Simulation summary

At the r²SCAN+rVV10 level, the reaction O-Ta(NMe2)4* + H2O + H2O → O-Ta(NMe2)3(OH)* + HNMe2 + H2O (co-reactant's ligand exchange; following O-H* + Ta(NMe2)5 → O-Ta(NMe2)4* + HNMe2; the grafted Ta is bonded to one O of the surface) on α-cristobalite SiO2(101) with 4.9 single silanols per nm² (1.63 nm² cell) shows a TS bond length of the new H-O bond of 1.50 Å, a TS bond length of the new H-N bond of 1.42 Å, a TS bond length of the new Ta-O bond of 2.27 Å, a transition-state O-H bond length, shorter of the two bonds broken of 1.02 Å, a transition-state O-H bond length, longer of the two bonds broken of 1.12 Å and a TS bond length of the scissile Ta-N bond of 2.17 Å.